DFT results

Compound, Case, Theory, Remark, Bader charge of F (ground state) [e], Range of the initial-state F 1s shifts over the like atoms (highest less lowest) [eV]
hydroxylated m-HfO2(001) at a bridging OH coverage of 7.6 nm⁻², "F atom (bonded to Mo; F-Mo 1.85 Å; one of 3 alike) of intact adsorbed MoF6, surface coverage 0.95 nm⁻²", r2SCAN on r2SCAN+rVV10 geometries, "at best metastable, as a reacted form is lower", -0.53, 0.60